{"compound": "adsorbate-free W (110) facet", "system": "surface W atom (bonded to 10 W, and to 2 C and Co of the adsorbate; 0.1 Å below the adsorbate-free surface's top heavy atom) beside intact adsorbed CoCp(CO)2, coverage 0.88 per nm²", "method": "r2SCAN ΔSCF on r2SCAN+rVV10 geometries", "remark": "its lab check passed, but had no case like this; at best metastable, as a reacted form is lower", "W 4f7/2 binding energy (referenced to the Fermi level, calibrated to one measured line) [eV]": 30.93, "W 4f7/2 BE shift from the substrate signal [eV]": -0.46, "initial-state component of the W 4f7/2 binding energy shift with respect to the substrate line [eV]": -0.42, "W 4f7/2 XPS shift due to final-state effects, measured from the substrate's own peak [eV]": -0.04}